{"compound": "rhombohedral Ir₂Nb₉N₈ (iridium niobium nitride)", "space_group": "No. 160", "system": "(0001) face", "method": "r2SCAN", "energy of fluorine adsorption with the regularized-restored SCAN (r²SCAN) functional [eV]": 0.32}